{"formula": "baddeleyite-type hafnium oxide", "case": "(Ta(Hf) + Si(Hf)) complex, charge +1", "xc": "r²SCAN", "remark": "such values missed their lab check, which had only other elements", "initial-state Hf 4f binding-energy shift from the perfect crystal (one atom 4.0 Å from the defect's centre) [eV]": 0.44, "initial-state Hf 4f binding-energy shift from the perfect crystal (one atom 4.5 Å from the defect's centre) [eV]": 0.48, "initial-state Hf 4f binding-energy shift from the perfect crystal (one atom 4.6 Å from the defect's centre) [eV]": 0.10}
{"formula": "HfZrO4 (HZO)", "sg": "Pc", "case": "(Y(Zr) + Y(Zr)) complex, polar orthorhombic phase, Hf and Zr in alternate (001) planes, charge 0", "xc": "r²SCAN", "remark": "such values missed their lab check, which had only other elements", "initial-state Hf 4f binding-energy shift from the perfect crystal (one atom 3.1 Å from the defect's centre) [eV]": -0.34}